MS2 predicts that Ag₂AlInTe₄ (No. 5) (remark: doubtful: it includes the strain energy of another functional's geometry) has a mixing energy relative to AgInTe₂ and AgAlTe₂ in the I4̄2d structure of 1.222 meV/atom.